{"compound": "monoclinic hafnia", "space_group": "P2_1/c, monoclinic", "system": "cobalt-for-hafnium substitution, charge 0, spin 5/2, about C1 symmetry, nucleus: Hf with 7 O at 2.04 to 2.24 Å, 3.78 Å from the atom with the most spin", "method": "DD-PBE0 on HSE06 geometries", "remark": "hardly checked against measurements for such a metal; a lower, rearranged state exists; the isotropic part lacks core polarization", "isotropic hyperfine coupling constant of ¹⁷⁷Hf [MHz]": 4.86, "axial hyperfine constant b of hafnium-177 with A∥ = a + 2b [MHz]": 0.51}